DFT results

Crystal  Symmetry  Functional  Resistivity × MFP, worst axis [×10⁻¹⁶ Ω m²]
Sr3GaBi  C2/m, #12  r²SCAN+rVV10  615